DFT results

Crystal; Space group; Theory; Real part of the dielectric constant at a wavelength of 633 nm; Imaginary part of the dielectric function at 633 nm
Ag₄Se; I4/m, tetragonal; DFT (r2SCAN); 3.7; 14